DFT results

Mg<sub>2</sub>IrO<sub>4</sub> (C222<sub>1</sub>), NSP calculation by r²SCAN => formation energy from the elements -2.04 eV atom⁻¹
Cr<sub>5</sub>B<sub>3</sub>(112) surface (I4/mcm), NSP calculation by r²SCAN => surface energy per unit area 3.55 J/m^2
VNi<sub>8</sub>As<sub>2</sub> (Immm) by PBEsol => total magnetic moment per atom 0.00 μB per atom
Ca<sub>3</sub>Zr<sub>4</sub>As<sub>3</sub> (Im-3m) by r²SCAN (remark: the magnetic order is undecided) => total magnetic moment per atom 0.00 μB per atom
scandium(III) selenide (Sc<sub>2</sub>Se<sub>3</sub>) (Immm) by r²SCAN+rVV10 => formation energy from the elements -1.95 eV atom⁻¹
BPTeSe<sub>3</sub> (P1) by r²SCAN+rVV10 (remark: the magnetic order is undecided) => total magnetic moment per atom 0.02 μB per atom
Nb<sub>6</sub>Mn<sub>6</sub>BeGe<sub>5</sub> (P-62m), double counting: fixed, bands: r2scan, kelvin: 600 by r²SCAN+DMFT at 600 K with a fixed double counting, paramagnetic => DMFT gap in the paramagnetic phase 0.0 eV, largest long-lived local moment of the paramagnet along a single axis from dynamical mean-field theory 0.85 μ_B, max. local √⟨m_z²⟩ (DMFT) 2.21 μ_B
ZrNb<sub>3</sub>Mn<sub>4</sub>Sb<sub>4</sub> (P-43m) by PBEsol => average volume per atom 18.2 Å^3/atom
LaMn2GeSi (I4mm) by r²SCAN => average volume per atom 19.1 Å^3/atom
Co<sub>3</sub>ZnGa<sub>3</sub> (Ia-3d) by r²SCAN => highest magnetic moment on any atom 0.76 μ_B, volume magnetization μ<sub>0M</sub> 0.26 T, spin polarization ratio at the Fermi energy (absolute value) 51 %, energy advantage of parallel spin alignment over the best alternative arrangement 7 meV per magnetic atom
RuTa<sub>3</sub>S<sub>8</sub> (Imm2) by the RPA on formation and cohesion (on r²SCAN's orbitals) => cohesive energy E<sub>coh</sub> from ACFDT-RPA 5.37 eV atom⁻¹, formation energy from exact exchange plus RPA correlation (EXX+RPA) -0.98 eV atom⁻¹
MgNiZrO<sub>4</sub> (P2/c) by r²SCAN+U => average volume per atom 10.7 Å^3/atom